1. Sn_Rh at the Σ5 (310)[001] STGB of CsCl-type RhAl, Γ = 1/0.84 atoms/nm²: RPBE (remark: not checked against measurements) segregation energy at the most stable site, relative to a substitutional site in bulk RhAl (negative = favorable segregation) -2.65 eV
2. NbF₅ adsorbed on a silicon-terminated NbSi₂(101̄2) slab precovered with 13.7 fluorine atoms per nm², periodic surface cell of 1.53 square nanometres: optB88-vdW//rev-vdW-DF2 (remark: the same calculation in rev-vdW-DF2 missed its lab check on clean surfaces; the surface itself rearranges; an adsorbed state may be short-lived; it may split as it lands; a ligand has nearly left the adsorbed molecule; may include a further rebuilding of the surface; it binds differently on the clean surface) adsorption energy relative to that on the clean surface (positive = destabilized) 0.16 eV
3. amorphous In-Ga-Zn-O (In:Ga:Zn = 1:3:6), O atom (bonded to 1 Ga and 3 Zn; 3.34 Å from the defect) at an O vacancy (charge +2; the missing O was bonded to 1 Ga and 3 Zn; nearest metals Zn at 2.0 Å, Zn at 2.5 Å, Zn at 2.8 Å, Zn at 2.8 Å and Ga at 3.0 Å): DFT-r2SCAN (remark: not checked against measurements; a learned potential made the glass; includes a lasting rearrangement of the glass; without the cell's charged background, about 0.2 eV higher per unit of positive charge; with the core hole its sign may differ) O 1s XPS binding energy shift (initial-state approximation) referenced to the mean of all O sites in the defect-free film 0.84 eV, defect-induced initial-state shift in the O 1s binding energy of the same atom 0.24 eV
4. amorphous In-Ga-Zn-O (In:Ga:Zn = 3:1:1), O atom (bonded to 1 In and 2 Ga; 2.73 Å from the defect) at an O vacancy with one H 3.4 Å away (charge -1; as H on metal; the missing O was bonded to 2 In, 1 Ga and 1 Zn; the metals nearest to the vacant site are In at 1.9 Å, In at 1.9 Å, In at 2.5 Å, Zn at 2.5 Å and Ga at 3.3 Å): DFT-r2SCAN (remark: not checked against measurements; a learned potential made the glass; metals trap two of the electrons, and in HSE06 such forms are almost never as stable as charge +1; without the cell's charged background, about 0.2 eV higher per unit of positive charge; with the core hole its sign may differ) O 1s XPS binding energy shift (initial-state approximation) referenced to the mean of all O sites in the defect-free film -0.43 eV, defect-induced initial-state shift in the O 1s binding energy of the same atom -0.27 eV
5. second intermediate in the aqueous cleavage of the Si-O bond of Si(OH)3-OGe(OH)3 (a cluster model of SiGe's oxide) by HF with HCl, 3 further explicit waters, etchant at 1 mol/L, its parts already together, associative path; at this point: adduct: ωB97M-V/SMD//B3LYP-D4 WBI of the Si–O bond to the leaving group 0.38, IAO-derived charge of the silicon center 1.94 e, IAO atomic charge on the departing O atom -0.81 e, Wiberg bond order of the new Si–F bond 0.53
6. reactant complex of the gas-phase ligand exchange Ir(acac)(cod) + BCl3 → Ir(cod)Cl + BCl2OC(CH3)(CHC(CH3)(O)), singlet; acac: acetylacetonate, cod: 1,5-cyclooctadiene: PBE0-D3(BJ)//ωB97X-D3(BJ) (remark: not checked against measurements) ΔH(298 K) relative to separated reactants -37.2 kJ mol⁻¹
7. HfZrO4 in Pc, La on Hf's site next to W on Hf's site, polar orthorhombic phase, Hf and Zr in alternate (001) planes, charge +1: DFT-r2SCAN atoms-in-molecules (AIM) charge of one zirconium atom 4.6 Å from the defect's center 2.68 e, atoms-in-molecules (AIM) charge of one oxygen atom 5.2 Å from the defect's center -1.33 e
8. As₂Se₃ glass, reaction As-Se + NH3 → As-NH2 + H-Se of one molecule with one As-Se bond, in the transition-state structure for one 2.46 Å bond of the attacked AsSe3 unit, selected for a low-energy TS, the leaving Se bridging 2 As at an angle of 91°: r2SCAN+rVV10 (remark: a learned potential made the glass) wavenumber of the imaginary mode with the remaining glass immobilised 309 cm^-1, As(attacked)–Se(leaving) distance 3.45 angstrom, As–N_mol distance at the attacked As 1.91 angstrom, separation of the migrating hydrogen from the molecule-derived nitrogen 1.63 angstrom, distance between the leaving-group selenium and the transferring hydrogen 1.58 angstrom